Calculated properties

| formula | space group | case | method | remark | isotropic HFCC of magnesium-25 [MHz] | b(²⁵Mg) = (A∥ − a)/2 [MHz] |
|---|---|---|---|---|---|---|
| monoclinic hafnium dioxide | - | nearest-neighbor Mg_Hf–C_O pair, charge 0, spin 1, on the O site with 3 Hf at a mean 2.08 Å, about C1 symmetry, nucleus: Mg with 6 O at 1.99 to 2.31 Å and 1 C at 2.36 Å, part of the defect, 2.36 Å from the atom with the most spin | DFT-HSE06 | the ground state is unsure; the isotropic part lacks core polarization | 0.86 | -0.36 |
| MgO | Fm-3m | N on O's site next to a vacancy of Mg, charge 0, spin 1/2, about Cs symmetry, nucleus: Mg with 5 O at 2.03 to 2.16 Å and 1 N at 2.21 Å, 2.21 Å from the atom with the most spin, mean of 2 alike | DD-PBE0 on HSE06 geometries | this charge is never the stable one; the isotropic part lacks core polarization | 2.87 | -0.14 |